GeSe in the amorphous state, reaction Ge-Ge + H2 → Ge-H + H-Ge of one molecule with one Ge-Ge bond, at one 2.7 Å bond picked for a low transition state, with the attacked Ge bonded to 3 Se and 1 Ge, and the leaving Ge to 2 Se and 2 Ge at angles of 101°, 113° and 127° to the bond, in the product by r²SCAN+rVV10 (remark: a learned potential made the glass; other bonds change too) -> internuclear distance r(Ge–Ge), attacked atom to leaving atom 4.38 Å, distance between the attacked Ge and the attacking H of the molecule 1.55 Å, internuclear distance r between the attacking and transferred H atoms of the molecule 1.34 Å, distance between the leaving-group germanium and the transferring hydrogen 1.56 Å